{"formula": "bare Si(100), with buckled dimers (p(2×2))", "case": "surface Si atom (bonded to 3 Si, and to Si of the adsorbate; 0.3 Å below the adsorbate-free surface's top heavy atom) beside intact adsorbed Si2Cl6, coverage 0.85 per nm²", "xc": "HSE06 ΔSCF on r2SCAN+rVV10 geometries", "remark": "its lab check passed, but had no case like this; at best metastable, as a reacted form is lower", "core-level Si 2p3/2 binding energy (from the vacuum level of the adsorbate-free surface, calibrated to one measured line) [eV]": 104.53, "core-level Si 2p3/2 binding-energy shift (relative to the substrate's own line) [eV]": 0.23}
{"formula": "α-cristobalite SiO2(101) with 4.9 single silanols per nm²", "case": "surface Si atom (bonded to 4 O; 1.8 Å below the surface's top heavy atom; one of 4 alike)", "xc": "HSE06 ΔSCF on r2SCAN+rVV10 geometries", "remark": "its lab check passed, but had no case like this", "core-level Si 2p3/2 binding energy (from the vacuum level, calibrated to one measured line) [eV]": 108.68, "core-level Si 2p3/2 binding-energy shift (relative to the substrate's own line) [eV]": -0.01}
{"formula": "bare Pnma-NiSi(010) (shortest cell edge along b)", "case": "surface Si atom (bonded to 4 Ni and Si, and to Cl of the adsorbate; level with the adsorbate-free surface's top heavy atom; one of 2 alike) beside reacted Si2Cl6 (split into Cl4Si2 (on Ni and Si) and 2 × Cl (on Si)), surface coverage 0.89 nm⁻²", "xc": "RPBE ΔSCF on r2SCAN+rVV10 geometries", "remark": "its lab check passed, but had no case like this; the thin slab distorts; the surface is metastable, as it has a lower form; other products may be lower", "core-level Si 2p3/2 binding energy (from the Fermi level, calibrated to one measured line) [eV]": 99.87, "core-level Si 2p3/2 binding-energy shift (relative to the substrate's own line) [eV]": 0.19}
{"formula": "adsorbate-free CoSi2(111) cut to expose an intact Si-Co-Si sandwich layer", "case": "surface Si atom (bonded to H, 3 Co and 3 Si; level with the adsorbate-free surface's top heavy atom) beside reacted SiHMe3 (split into C3H9Si (on Co) and H (on Co and Si)), surface coverage 0.91 nm⁻²", "xc": "RPBE ΔSCF on r2SCAN+rVV10 geometries", "remark": "its lab check passed, but had no case like this; other products may be lower", "core-level Si 2p3/2 binding energy (from the Fermi level, calibrated to one measured line) [eV]": 99.17, "core-level Si 2p3/2 binding-energy shift (relative to the substrate's own line) [eV]": -0.33}